Crystal	Symmetry	System	Method	Remark	Result
monoclinic ZrO2	P21/c	S on O's site, charge +3, spin 1/2, on the O site with 3 Zr at a mean 2.09 Å, about C1 symmetry, nucleus: O with 1 S at 1.64 Å and 3 Zr at 2.25 to 2.38 Å, 1.64 Å from the atom with the most spin	HSE	this charge is never the stable one	principal ¹⁷O hyperfine value (smallest in size) 4.53 MHz; principal ¹⁷O hyperfine value (middle in size) 7.85 MHz; principal ¹⁷O hyperfine value (largest in size) -52.6 MHz; core-polarization part of the isotropic ¹⁷O hyperfine coupling 14.8 MHz
one adsorbed Co atom on an Au(100) substrate	-	-	r2SCAN+rVV10	-	distance to the nearest Au atom (at its lowest site) 2.51 Å; height above the clean surface's outermost atom (at its lowest site) 1.19 Å; Bader charge (at its lowest site) 0.53 e; magnitude of its Hirshfeld spin moment (at its lowest site) 2.11 μB
a single Sn adatom on Ag(100)	-	-	r2SCAN+rVV10	-	distance to the nearest Ag atom (at its lowest site) 2.75 Å; height above the clean surface's outermost atom (at its lowest site) 1.77 Å; Bader charge (at its lowest site) 0.30 e; magnitude of its Hirshfeld spin moment (at its lowest site) 0.00 μB
dimerized (100) face of Si<sub>0.5</sub>Ge<sub>0.5</sub>, each dimer carrying OH on its silicon atom and H on its germanium atom, with the OH groups zigzagging from side to side along the row	-	C atom (in C8H25HfN4; bonded to 3 H and N; C-N 1.46 Å; one of 2 alike) of reacted Hf(NMe2)4 (turned into C8H25HfN4 (with H from the slab, on O)), surface coverage 0.82 nm⁻²	r2SCAN ΔSCF on r2SCAN+rVV10 geometries	not checked against measurements; one random arrangement of the alloy; other products may be lower	core-level C 1s binding-energy shift (relative to C bonded to 3 H and N in gaseous Hf(NMe2)4, a mean over 8 such atoms) -1.33 eV; initial-state part of the C 1s shift (relative to C bonded to 3 H and N in gaseous Hf(NMe2)4, a mean over 8 such atoms) -0.19 eV; final-state (screening) part of the C 1s shift (relative to C bonded to 3 H and N in gaseous Hf(NMe2)4, a mean over 8 such atoms) -1.14 eV